DFT results

a (11-20)-oriented CdHgS2 surface [#156] (10.4-Å-thick slab) was studied in DFT-PBEsol, where its E_surf equals 0.30 J/m². LaSnO2Br [#42] was studied in DFT-PBEsol, where its V/N equals 19.2 Å³ per atom. a (11-20)-oriented Cs3Cl2Br surface [#164] (12.4-Å-thick slab) was studied in DFT (r2SCAN), where its E_surf equals 0.20 J/m². Within HSE06+D3, a two-dimensional structure of C2N2H5Cl [#36] (2 monolayers) (remark: doubtful) is found to have an electron affinity of 2.63 eV. Within DFT (r2SCAN), a neutral C vacancy (site 3 of 3) in Ta5Ti3C8 [C222] (32-atom cell, from the pure elements) is found to have an E_form of 0.92 eV. Within hybrid DFT (HSE06), a (10-10)-oriented MgPdGa surface [#189] (8.5-Å-thick slab) is found to have a density of electronic states g(E) within roughly 0.2 eV on either side of the Fermi level of 0.293 states/eV per atom. Within DFT (r2SCAN), a (010)-oriented BaBi2O6 surface [#70] (4.0-Å-thick slab) is found to have a VBM depth below vacuum of 6.96 eV. Within hybrid DFT (HSE06), the neutral oxygen vacancy (4-fold site) in FeB2O4 [#15] (supercell of 28 atoms) (remark: not the ground state) is found to have a calculated widest gap in the density of states around EF of 0.899 eV, a calculated E_gap (HOMO-LUMO) of 0.899 eV, a net spin magnetization integrated over the cell of 14 Bohr magnetons and a highest spin moment of any atom of 3.547 Bohr magnetons. Hg2ZnSeTe2 [#8] was studied in DFT-PBEsol, where its V/N equals 30.3 Å³ per atom. Sc2BiS [R-3m] was studied in MACE-MPA-0 (machine-learned potential), where its bulk modulus K equals 76 GPa. A scandium dopant on a niobium site in NbW2 [#227] (1 of 8 replaced) was studied in DFT-PBEsol, where its energy of substitution equals -0.79 eV. Within HSEsol, the neutral iridium vacancy in Ir2AuTe4 [#227] (supercell of 56 atoms) is found to have a density of electronic states g(E) within roughly 0.4 eV on either side of the Fermi level of 0.371 states/eV per atom.